BEEF-vdW gives TiAu2Cu [P4/mmm] a total magnetic moment per atom of 0.2 μB/atom.

DFT (r2SCAN) gives the NiNbGe2(100) surface [P4/nmm] (film 11.0 angstroms in thickness) a total magnetic moment per atom of 0.2 μB/atom.

HSEsol gives a (110) thin film of Cs2TlMnCl6 (≈8-Å-thick layer with the outermost Cl substituted by Br, indices in the ordered crystal's lattice basis) a total magnetic moment per atom of 0.4 μB/atom.

DFT (PBEsol) gives the (11-20) surface of Co3Cu2Al2 [R3m] (3.9 Å film) a total magnetic moment per atom of 0.7 μB/atom.

DFT (PBEsol) predicts that the Zr2TiGa2(100) surface [P4/mbm] (film 10.5 angstroms in thickness) has a total magnetic moment per atom of 0.2 μB/atom.

r2SCAN+rVV10 gives the (10-10) surface of MgFe2 [P63/mmc] (8.3 Å film) a total magnetic moment per atom of 1.7 μB/atom.

DFT (PBEsol) predicts that the (10-10) surface of PtNi5 [P-3m1] (8.9 Å film) has a total magnetic moment per atom of 0.6 μB/atom.

DFT (LDA) predicts that the inverse Heusler Mn2CoSb(110) surface (film 4.2 angstroms in thickness) has a total magnetic moment per atom of 2.2 μB/atom.

hybrid DFT (HSE06) predicts that Ti2AgAu3Ga2 [P4mm] has a total magnetic moment per atom of 0.3 μB/atom.

DFT (r2SCAN) predicts that the Mn4FePtNi4(110) surface [P4/m] (film 18.8 angstroms in thickness) has a total magnetic moment per atom of 2.3 μB/atom.

hybrid DFT (HSE06) predicts that a (100) thin film of RbCuF3 (approximately 12 Å thick, with H on the outermost F sites) has a total magnetic moment per atom of 0.2 μB/atom.

DFT (r2SCAN) predicts that the Y3Fe2B2N3(100) surface [I4/mmm] (film 3.4 angstroms in thickness) has a total magnetic moment per atom of 0.4 μB/atom.

hybrid DFT (HSE06) gives BaMo2F8 [Immm] (remark: not the ground state) a total magnetic moment per atom of 0.5 μB/atom.

MS-B86bl gives MnAgAl2 [P4/mmm] a total magnetic moment per atom of 0.6 μB/atom.

HISS predicts that the Mn2FeB2(101) surface [P4/mbm] (film 7.7 angstroms in thickness) has a total magnetic moment per atom of 1.7 μB/atom.

r2SCAN+D3(BJ) gives NbFeSe2 [P2_1/c] a total magnetic moment per atom of 0.5 μB/atom.